{"compound": "threefold-coordinated C atom on a top-layer Si site (three C neighbors, one dangling bond) near the polar 4H-SiC/SiO2 interface in model 4", "system": "0.9 Å into the 4H-SiC from interface 1, the Si face, (0001), of 4H-SiC against SiO2, total charge +1, reaction: C-H + H on an anion → bare C + H2", "method": "HSE06 hybrid DFT", "remark": "one path at one site in one model; this method missed its lab check", "energy of the transition state relative to the neutral dangling bond alone, H2 in the gas and a hole at the valence edge of 4H-SiC [eV]": -0.36, "energy of the final state relative to the neutral dangling bond alone, H2 in the gas and a hole at the valence edge of 4H-SiC [eV]": -1.32}